Calculated properties

RPBE-D3//r2SCAN+rVV10 run on Si(nPr)(OMe)3 adsorbed on dried amorphous SiO2, with strained, exposed Si and 1.4 free OH per nm², molecular adsorption, coverage 0.69 nm⁻² (remark: the same calculation in r2SCAN+rVV10 missed its lab check; one small patch, and a learned potential made the glass; the surface is metastable, as it has a lower form) finished: ΔE_ads (negative means binding) = -1.55 eV
rev-vdW-DF2 run on CH3CH2OH adsorbed on the Rh(111) surface (remark: this method missed its lab check) finished: binding energy to the surface (negative if bound) = -0.75 eV, formation energy referenced to gas-phase CH4, H2O and H2 = 0.91 eV
ωB97M-V//r2SCAN+rVV10 run on AlMe3 adsorbed on Si(100)-(2×1), with one H on each dimer atom, coverage 0.85 per nm², intact (remark: not checked against measurements; counts from the monomer, though the vapour can be largely dimers) finished: ΔE_ads (negative means binding) = -0.58 eV
rev-vdW-DF2 run on MoCl5 adsorbed on TiN(111), with a full layer of O in the places of the next N, coverage 1.08 per nm², intact (remark: not checked against measurements; an idealized termination; a bond of the surface opens) finished: ΔE_ads (negative means binding) = -1.29 eV
r2SCAN+rVV10//rev-vdW-DF2 run on adsorbed N2H4 on Mo(110) with preadsorbed NH at 12.5 per nm², 1.12 nm² of surface per periodic cell (remark: the same calculation in rev-vdW-DF2 missed its lab check on clean surfaces) finished: binding energy to the surface (negative if bound) = -0.88 eV, ΔE_ads relative to the clean surface (positive = weaker adsorption) = 1.00 eV
rev-vdW-DF2//r2SCAN+rVV10 run on Al(NMe2)3 adsorbed on fluorinated monoclinic HfO2(-111), with 18.3 F per nm², coverage 0.76 per nm², intact (remark: not checked against measurements; counts from the monomer, though the vapour can be largely dimers; the surface is metastable, as it has a lower form; a bond of the surface opens) finished: ΔE_ads (negative means binding) = -1.51 eV
rev-vdW-DF2 run on N2 adsorbed on the Al/Co-terminated CoAl(110) surface (remark: this method missed its lab check) finished: binding energy to the surface (negative if bound) = -0.94 eV, energy of formation from NH3(g) and H2(g) = 0.74 eV
RPBE-D3//r2SCAN+rVV10 run on GaAs(110) with one OH on each top Ga and one H on each top As, with adsorbed H2O, molecular adsorption, coverage 0.74 nm⁻² (remark: not checked against measurements; the surface is metastable, as it has a lower form; at best metastable, as a reacted form is lower in r2SCAN+rVV10) finished: ΔE_ads (negative means binding) = -0.59 eV
rev-vdW-DF2//r2SCAN+rVV10 run on NMe3 adsorbed on bare α-Al2O3(0001), coverage 0.73 per nm², intact finished: ΔE_ads (negative means binding) = -2.10 eV
RPA@PBEsol//r2SCAN+rVV10 run on PH3(ads) on clean W(110), molecular adsorption, coverage 0.88 nm⁻² (remark: not checked against measurements; at best metastable, as a reacted form is lower in r2SCAN+rVV10) finished: ΔE_ads (negative means binding) = -1.33 eV
RPBE-D3//r2SCAN+rVV10 run on GaMe3 adsorbed on bare hexagonal La2O3(0001), molecular adsorption, coverage 0.83 nm⁻² (remark: not checked against measurements) finished: ΔE_ads (negative means binding) = -1.27 eV
rev-vdW-DF2 run on SiMe3(NEt2) adsorbed on Ru(0001), with a quarter layer of O in hcp hollows (2×2), molecular adsorption, coverage 0.99 nm⁻² (remark: not checked against measurements) finished: ΔE_ads (negative means binding) = -1.07 eV
ωB97M-V//r2SCAN+rVV10 run on SiMe3(OMe) adsorbed on amorphous Si3N4 with 4.3 NH2 and 4.3 NH per nm², molecular adsorption, coverage 0.86 nm⁻² (remark: not checked against measurements; one small patch, and a learned potential made the glass; the surface is metastable, as it has a lower form) finished: ΔE_ads (negative means binding) = -0.77 eV
ωB97M-V//r2SCAN+rVV10 run on CF3 adsorbed on clean Ge(100)-(2×2), primitive cell, buckled dimers, molecular adsorption, coverage 0.78 nm⁻² (remark: the same calculation in r2SCAN+rVV10 missed its lab check) finished: ΔE_ads (negative means binding) = -2.57 eV
r2SCAN+rVV10//rev-vdW-DF2 run on Al(C2H5)2Cl adsorbate on RuAl(100), Al-terminated (remark: the same calculation in rev-vdW-DF2 missed its lab check) finished: binding energy to the surface (negative if bound) = -2.12 eV, ΔE_f [Al(s), CH4(g), HCl(g), H2(g) reference] = -0.10 eV
RPBE-D3//r2SCAN+rVV10 run on W(CO)6 on a free-standing graphene monolayer, molecular adsorption, coverage 0.77 nm⁻² (remark: not checked against measurements) finished: ΔE_ads (negative means binding) = -0.39 eV